bcc Rb, (001) biaxial strain, ε = -1.6%
functional: DFT-LDA
remark: doubtful: the k-mesh, or the interpolation on it, may be too coarse
E_strain: -1.294 meV/atom
average in-plane stress (tensile positive): 0.068 GPa

half-Heusler ZnLiP, ε_[001] = -0.5%, uniaxial
functional: PET-MAD-S 1.6 (machine-learned potential)
E_strain: 0.149 meV/atom
uniaxial stress σ (positive in tension): -0.601 GPa

AlBP2 in P-4m2, +2% uniaxial strain along [100]
functional: PET-OMAD-S (machine-learned potential)
E_strain: 3.050 meV/atom
uniaxial stress σ (positive in tension): 3.190 GPa

brucite MgH₂O₂, ε_[112̄0] = -1%, uniaxial
functional: PET-OMat-S+D3(BJ) (machine-learned potential)
E_strain: 0.412 meV/atom
uniaxial stress σ (positive in tension): -1.628 GPa

hexagonal diamond Si in P63/mmc, +1% uniaxial strain along [11-20]
functional: MS2
E_strain: 1.115 meV/atom
uniaxial stress σ (positive in tension): 1.829 GPa

GaN, (0001) biaxial strain, ε = +1.5%
functional: Stillinger-Weber (force field)
E_strain: 6.531 meV/atom
average in-plane stress (tensile positive): 5.995 GPa

α-GeTe, ε_[11̄00] = -3%, uniaxial
functional: SCAN
E_strain: 6.563 meV/atom
uniaxial stress σ (positive in tension): -2.458 GPa

AuIn2 in Fm-3m, +0.5% uniaxial strain along [001]
functional: SevenNet-0 (machine-learned potential)
E_strain: 0.052 meV/atom
uniaxial stress σ (positive in tension): 0.129 GPa

ordered Sn₀.₂₅Si₀.₇₅ in No. 115, (001) biaxial strain, ε = +1.5%
functional: optB88-vdW
E_strain: 4.131 meV/atom
average in-plane stress (tensile positive): 1.733 GPa

B3 BeS, ε_[110] = -0.5%, uniaxial
functional: PET-OMAD-S (machine-learned potential)
E_strain: 0.195 meV/atom
uniaxial stress σ (positive in tension): -0.848 GPa

NaNCO in No. 160, (0001) biaxial strain, ε = -1.2%
functional: GGA-PBEsol
E_strain: 0.701 meV/atom
average in-plane stress (tensile positive): -0.487 GPa

famatinite Cu3SbS4 in I-42m, +1.5% shear strain between [110] and [001]
functional: PET-MAD-S 1.6 (machine-learned potential)
E_strain: 0.626 meV/atom
shear stress σ_s: 0.659 GPa

zinc-blende BP, under uniaxial strain of -3% in the [111] direction, other dimensions fixed
functional: GFN1-xTB (tight binding)
E_strain: 13.23 meV/atom
uniaxial stress σ (positive in tension): -12.11 GPa

Al₂ZnO₄ spinel, ε_[001] = +1.6%, uniaxial
functional: GGA-PBEsol
E_strain: 1.251 meV/atom
uniaxial stress σ (positive in tension): 2.878 GPa

Au, (001) biaxial strain, ε = +2%
functional: PW91
remark: doubtful
E_strain: 0.052 meV/atom

ZnTe, (001) biaxial strain, ε = +1.6%
functional: Stillinger-Weber (force field)
E_strain: 3.176 meV/atom
average in-plane stress (tensile positive): 1.136 GPa